DFT results

Nb2VPt (P42/mmc, no. 131) / DFT-r2SCAN / CIE L* 84 / colour parameter a* 0.00 / color parameter b* 1 / chroma in the CIE L*a*b* colour space 1